We ran strained cells' levels (r²SCAN, without spin-orbit coupling) on hexagonal Sr$_3$SbBO$_3$ in P6$_3$/mmc and found that its deformation potential constant for holes is 3.0 eV. We ran strained cells' levels (r²SCAN, without spin-orbit coupling) on diamond cubic Si in Fd-3m (temperature: 600, bands: hse06, carriers: holes, doping: 19) and found that its deformation potential constant for holes is 3.6 eV. We ran strained cells' levels (r²SCAN, without spin-orbit coupling) on orthorhombic InO(OH) in Pmn2$_1$ and found that its deformation potential constant for holes is 1.9 eV. When rhombohedral ordered PbTe$_{0.5}$S$_{0.5}$ in R-3m is calculated with strained cells' levels (r²SCAN, without spin-orbit coupling), the deformation potential constant for holes is 3.3 eV. When monoclinic Sn$_2$SiTe$_6$ in C2/c is calculated with strained cells' levels (r²SCAN, without spin-orbit coupling), the deformation potential constant for holes is 2.3 eV. When monoclinic Sr$_2$SiS$_4$ in P2$_1$ (temperature: 600, bands: hse06, carriers: holes, doping: 19) is calculated with strained cells' levels (r²SCAN, without spin-orbit coupling), the deformation potential constant for holes is 2.8 eV. When monoclinic Ca$_3$Si$_2$P$_4$ in P2$_1$/c is calculated with strained cells' levels (r²SCAN, without spin-orbit coupling), the deformation potential constant for holes is 1.7 eV. We ran strained cells' levels (r²SCAN, without spin-orbit coupling) on triclinic ordered CuGa$_{0.5}$Al$_{0.5}$Se$_{0.5}$S$_{1.5}$ in P1 and found that its deformation potential constant for holes is 1.1 eV. When chalcopyrite ZnGeP2 in I-42d (temperature: 300, bands: hse06, carriers: holes, doping: 19) is calculated with strained cells' levels (r²SCAN, without spin-orbit coupling), the deformation potential constant for holes is 1.9 eV. We ran strained cells' levels (r²SCAN, without spin-orbit coupling) on Cs2AgTaTe4 in Fddd and found that its deformation potential constant for holes is 0.6 eV. We ran strained cells' levels (r²SCAN, without spin-orbit coupling) on NaSb in P21/c and found that its deformation potential constant for holes is 0.8 eV. We ran strained cells' levels (r²SCAN, without spin-orbit coupling) on wurtzite ZnS in P6$_3$mc and found that its deformation potential constant for holes is 2.1 eV. We ran strained cells' levels (r²SCAN, without spin-orbit coupling) on kochkarite (PbBi$_4$Te$_7$) and found that its deformation potential constant for holes is 4.8 eV. When triclinic Cu$_2$ZnSiSe$_3$S in P1 (temperature: 900, bands: hse06, carriers: holes, doping: 19) is calculated with strained cells' levels (r²SCAN, without spin-orbit coupling), the deformation potential constant for holes is 1.6 eV. When monoclinic Ba$_5$Ce$_4$ZrO$_{15}$ in C2/m is calculated with strained cells' levels (r²SCAN, without spin-orbit coupling), the deformation potential constant for holes is 0.6 eV. We ran strained cells' levels (r²SCAN, without spin-orbit coupling) on Rb5AuI4 in I4/mmm (temperature: 300, bands: hse06, carriers: holes, doping: 19) and found that its deformation potential constant for holes is 1.1 eV. We ran strained cells' levels (r²SCAN, without spin-orbit coupling) on rhombohedral ScVNi$_2$Sn$_2$ in R3m and found that its deformation potential constant for holes is 1.8 eV. When Bi3ScS6 in R-3 is calculated with strained cells' levels (r²SCAN, without spin-orbit coupling), the deformation potential constant for holes is 1.0 eV. When rhombohedral CdCN$_2$ in R-3m is calculated with strained cells' levels (r²SCAN, without spin-orbit coupling), the deformation potential constant for holes is 1.3 eV. We ran strained cells' levels (r²SCAN, without spin-orbit coupling) on CaCdSeS in P3m1 and found that its deformation potential constant for holes is 0.8 eV. When rhombohedral LaPaS$_4$ in R-3m is calculated with strained cells' levels (r²SCAN, without spin-orbit coupling), the deformation potential constant for holes is 1.6 eV. When monoclinic ordered AgGaTe$_{0.5}$Se$_{1.5}$ in C2 (temperature: 600, bands: hse06, carriers: holes, doping: 19) is calculated with strained cells' levels (r²SCAN, without spin-orbit coupling), the deformation potential constant for holes is 2.6 eV. We ran strained cells' levels (r²SCAN, without spin-orbit coupling) on AgZnGaTe3 in C2221 (temperature: 600, bands: hse06, carriers: holes, doping: 19) and found that its deformation potential constant for holes is 2.3 eV. We ran strained cells' levels (r²SCAN, without spin-orbit coupling) on orthorhombic Cd$_3$BeS$_4$ in Pmn2$_1$ (temperature: 900, bands: hse06, carriers: holes, doping: 19) and found that its deformation potential constant for holes is 1.4 eV. We ran strained cells' levels (r²SCAN, without spin-orbit coupling) on SiAsS in P-1 and found that its deformation potential constant for holes is 3.1 eV.